{"compound": "trigonal In3Ga3N5As", "space_group": "P3m1", "system": "P substitutional on N (P_{N}) (site 2 of 5), 1 out of 20", "method": "HSE", "theoretical HOMO-LUMO gap [eV]": 0.000}
{"compound": "orthorhombic BaPbHf2O6", "space_group": "Amm2", "system": "In substitutional on Pb (In_{Pb}), 1 out of 4", "method": "HISS", "theoretical HOMO-LUMO gap [eV]": 2.110, "total magnetic moment per cell [μ_B]": 1, "maximum site-projected spin moment [μ_B]": 0.240}
{"compound": "CrTe2I", "space_group": "C2/m", "method": "rVV10", "theoretical HOMO-LUMO gap [eV]": 0.148}
{"compound": "monoclinic ordered Sn0.2Si0.8", "space_group": "Cm", "system": "B substitutional on Si (B_{Si}) (site 2 of 5), 1 out of 24", "method": "BLYP", "theoretical HOMO-LUMO gap [eV]": 0.000}
{"compound": "tetragonal Cu2HgSnTe4", "space_group": "I-42m", "system": "I substitutional on Te (I_{Te}), 1 out of 16", "method": "optB88-vdW", "theoretical HOMO-LUMO gap [eV]": 0.000}
{"compound": "triclinic MgMnVP2O8F2", "space_group": "P-1", "system": "neutral O vacancy (Vac_{O}) (site 3 of 4), 30-atom supercell", "method": "CAM-B3LYP", "theoretical HOMO-LUMO gap [eV]": 3.013, "total magnetic moment per cell [μ_B]": 12, "maximum site-projected spin moment [μ_B]": 4.280}
{"compound": "orthorhombic InAl3P3As", "space_group": "Pmm2", "system": "neutral P antisite on the In site (P_{In}), 32-atom supercell", "method": "GW (G0W0@r2SCAN)", "remark": "doubtful: the k-points may have missed a band edge, or a crossing of bands", "theoretical HOMO-LUMO gap [eV]": 0.559}
{"compound": "monoclinic GeCu2O4", "space_group": "C2/c", "system": "Fe substitutional on Cu (Fe_{Cu}), 1 out of 8", "method": "HSE", "theoretical HOMO-LUMO gap [eV]": 1.208, "total magnetic moment per cell [μ_B]": 3, "maximum site-projected spin moment [μ_B]": 3.534}
{"compound": "trirutile MgBi2O6", "system": "Sb substitutional on Bi (Sb_{Bi}), 6.25% Sb doping", "method": "GGA-PBEsol", "theoretical HOMO-LUMO gap [eV]": 0.000}
{"compound": "monoclinic NaAlAsO4F", "space_group": "C2/c", "system": "neutral F vacancy (V_{F}), 32-atom supercell", "method": "mBJ", "theoretical HOMO-LUMO gap [eV]": 3.141}
{"compound": "InGaPSb", "space_group": "P3m1", "system": "Te substituting for Sb, 1 in 9", "method": "GGA-PBEsol", "theoretical HOMO-LUMO gap [eV]": 0.000}
{"compound": "triclinic KMnCl3 (potassium manganese trichloride)", "space_group": "P-1", "system": "Fe substitutional on Mn (Fe_{Mn}), 1 out of 6", "method": "DD-RSH-CAM", "theoretical HOMO-LUMO gap [eV]": 7.854, "total magnetic moment per cell [μ_B]": 1, "maximum site-projected spin moment [μ_B]": 4.597}